{"compound": "In8As7NS32(111)", "space_group": "P-4, tetragonal", "method": "r²SCAN+rVV10", "remark": "may be polar", "surface formation energy [J/m2]": 0.43}